Formula	Space group	Case	Method	Remark	top zone-centre optical mode [cm^-1]
rhombohedral AlCoSr₂	R3m	-	PET-OMat-S (machine-learned potential)	without LO-TO splitting	293
orthorhombic NiHf₃C	Cmcm	-	PET-OMAD-S (machine-learned potential)	without LO-TO splitting	569
Bi₂O₂ClBr	-	2D form, both in-plane lattice constants changed by -1%	r2SCAN	without LO-TO splitting	546
orthorhombic BiSnAg	Fddd	-	PET-OMat-S (machine-learned potential)	without LO-TO splitting	137